Simulation summary

[r²SCAN] Ni3VSe4 (No. 215): volume per atom = 20 A^3/atom
[r²SCAN+rVV10] Pb2MgCl6 (P42/mnm): volume per atom = 29 A^3/atom